Calculated properties

B2 Ni1 Sc1 (Pnma), plane: (1 0 1), along: 0 1 0 by r2SCAN => ideal shear stress τ_max 16.6 GPa, γ at τ_max 18 %